Crystal, Symmetry, System, Functional, Result, observed
Ga2AlN3, Imm2, "neutral aluminum vacancy (V_{Al}), 30-atom host supercell, chemical potentials taken from the elemental phases", DFT-PBEsol, defect formation enthalpy ΔH_f 9.3 eV, -
β-Si3N4, P6_3/m, "(0001) face, slab thickness = 7.3 Å", DFT (LDA), computed E_gap 1.9 eV, bulk Si3N4 (amorphous): band gap = 5.0 eV (298 K)